Simulation summary

* BaRu (space group P6$_{3}$/mmc, hexagonal): PET-OMAD-S (machine-learned potential) ΔH$_{f}$ 0.46 eV/atom
* Ca$_{2}$Sn$_{3}$Al (space group Cm, monoclinic): r2SCAN meta-GGA (remark: without LO-TO splitting) highest Γ-point phonon frequency 237 cm⁻¹
* CsTlY$_{2}$Se$_{4}$ (space group P$\bar{6}$m2, hexagonal): DFT (PBEsol) harmonic mean of the directional hole effective masses 0.559 m_e, G$_{H}$ 23.31 GPa, VRH Young's modulus 58.89 GPa, elastic constant C$_{11}$ 69.06 GPa, elastic constant C$_{12}$ 25.51 GPa
* CaGeS2 (space group Pm), on the lattice of CaGeSe2: optB86b-vdW calculated minimum direct band gap 1.089 eV
* Cd$_{2}$Hg$_{3}$STe$_{4}$ (space group Cm, monoclinic), uniaxial strain ε = -0.8% along [010]: N12 E$_{strain}$ 0.317 meV atom⁻¹, applied uniaxial stress (σ > 0 for tension) -0.336 GPa
* Cd$_{2}$SePo (space group I$\bar{4}$2d, tetragonal): rVV10 ΔH$_{f}$ -0.37 eV/atom
* Rb$_{5}$LiO$_{6}$ (space group Imm2, orthorhombic): DFT (PBEsol) electron band mass 0.69 m_e
* TiSnPtSe6 (space group P312), at 6 GPa: optB88-vdW lowest optical phonon frequency at Γ (imaginary shown as negative) -60.26 cm⁻¹